Computed values

Compound  System  Theory  Remark  O 1s BE (vs. E$_{vac}$ of the adsorbate-free surface, one-point calibration to experiment) [eV]  O 1s BE shift from the substrate signal [eV]
amorphous HfO2 with 6.7 OH per nm²  surface O atom (bonded to H and Hf, and to Al of the adsorbate; donating an H bond to O; level with the adsorbate-free surface's top heavy atom) beside reacted Al(NMe2)3 (turned into C6H19AlN3 (with H from the slab, on Hf and O)), coverage 0.84 per nm²  HSE06 ΔSCF on r2SCAN+rVV10 geometries  its lab check passed, but had no case like this; one small patch, and a learned potential made the glass; other products may be lower  536.43  2.08